Computed values

crystal; symmetry; theory; remark; net magnetic moment [μB per atom]
tetragonal CuZnAuSnSe₄; I4̄; r2SCAN+rVV10; -; 0.00
rhombohedral LiGdTe₂; R3̄m; r²SCAN; the magnetic order is undecided; 1.75
monoclinic SrZrGeO₅; C2/c; r2SCAN+rVV10; -; 0.00
IrTe2; P-3m1; vdW-DF-cx; -; 0.00
Ba3Ge2S7; P21/c; r2SCAN+rVV10; -; 0.00
Cu2ZnSiSe4; I-42m; r2SCAN+rVV10; -; 0.00
orthorhombic V₂RuGe; Ama2; r²SCAN; the magnetic order is undecided; 0.00
triclinic MgZn₇Si₈Sb₄As₁₂; P1; r2SCANh; -; 0.00
orthorhombic Zr₃SiO; Cmcm; GGA-PBEsol; -; 0.00
wurtzite MgS; P6₃mc; r2SCAN+rVV10; -; 0.00
rhombohedral Hf₅Sn₂N₃; R3̄m; r²SCAN; -; 0.00
rhombohedral Mg₈Sc₁₅AlO₃₂; R3̄m; PBE0; -; 0.00
tetragonal HfCd; P4/nmm; r²SCAN; -; 0.00
Ca3FeScSi3O12; Ia-3; r2SCAN+U; -; 0.00
monoclinic Cu₂GeTe₂S; Cc; r²SCAN; -; 0.00
tetragonal Ti₃PdZn₂; P4mm; r²SCAN; the magnetic order is undecided; 0.04